First-principles data

CO<sub>2</sub> (carbon dioxide) [Pbcn, #60], at a pressure of 1.5 GPa / r²SCAN (remark: doubtful) / harmonic mean of the directional hole effective masses 2.841 m_e
AgGa<sub>3</sub>AsPSe<sub>2</sub> [P2, #3], P2-type ordering / PBEsol (remark: doubtful: the gap is so narrow that the bands may be inverted) / harmonic mean of the directional hole effective masses 0.088 m_e